IrO2 in R-3m was studied in rev-vdW-DF2, where its Fermi-surface average of v_F equals 2.330 10⁵ m/s.
Zr₂SnB in R3̄m was studied in PBEsol+SOC (remark: doubtful), where its Fermi-surface average of v_F equals 5.609 10⁵ m/s.
Within BEEF-vdW, AgCu in P4/mmm (under uniaxial strain of +2% in the [100] direction, other dimensions fixed) (remark: doubtful) is found to have a Fermi-surface average of v_F of 11.68 10⁵ m/s.
PdBiSn in R3m was studied in MS-PBEl (remark: doubtful), where its Fermi-surface average of v_F equals 8.126 10⁵ m/s.
Within PBEsol, ordered EuS₀.₅Te₀.₅ in P4/mmm (under uniaxial strain of +2% in the [100] direction) is found to have a Fermi-surface average of v_F of 0.559 10⁵ m/s, a spin polarisation near the Fermi level of 94.91 %, a maximum atom-resolved spin moment of 6.585 Bohr magnetons, an E(ε) − E(0) of 2.058 meV per atom and a uniaxial stress (+ tensile, − compressive) of 1.268 GPa.
Within HSE06, L12 TiNi₃ is found to have a Fermi-surface average of v_F of 2.916 10⁵ m/s.
Within LDA, L12 FePd₃ in Pm3̄m (remark: doubtful) is found to have a Fermi-surface average of v_F of 2.454 10⁵ m/s.
PtCu3 in Pm-3m (+2% biaxial strain in the (110) plane) was studied in rSCAN (remark: doubtful), where its Fermi-surface average of v_F equals 5.933 10⁵ m/s.
Sc₂ZrPd in P4/mmm (biaxially strained by +1% in the (001) plane) was studied in PBEsol, where its Fermi-surface average of v_F equals 3.073 10⁵ m/s, its E(ε) − E(0) equals 1.745 meV per atom and its avg. in-plane stress (+ = tension) equals 1.317 GPa.
Within PBEsol+SOC, Sr2CoGe in R3m (+2% uniaxial strain along [0001]) (remark: doubtful) is found to have a Fermi-surface average of v_F of 2.563 10⁵ m/s.
Hf₂MnRh in P4/mmm was studied in r2SCAN (remark: doubtful), where its Fermi-surface average of v_F equals 4.409 10⁵ m/s.
Within vdW-DF-C09, Au₂InBi in P4/mmm (under uniaxial strain of -2.25% in the [100] direction) (remark: doubtful) is found to have a Fermi-surface average of v_F of 9.812 10⁵ m/s.
Nb₂MoRu in P4/mmm was studied in PBEsol (remark: doubtful), where its Fermi-surface average of v_F equals 3.731 10⁵ m/s.
Within TM, hcp Co in P6₃/mmc (under uniaxial strain of -0.8% in the [11̄00] direction) (remark: doubtful) is found to have a Fermi-surface average of v_F of 3.462 10⁵ m/s.
fluorite-type TiH₂ (under uniaxial strain of +2% in the [110] direction) was studied in PBEsol (remark: doubtful), where its Fermi-surface average of v_F equals 2.273 10⁵ m/s.
L12 Pt3Ag in Pm-3m (-0.5% uniaxial strain along [110]) was studied in PBEsol, where its Fermi-surface average of v_F equals 4.334 10⁵ m/s, its E(ε) − E(0) equals 0.231 meV per atom and its uniaxial stress (+ tensile, − compressive) equals -0.969 GPa.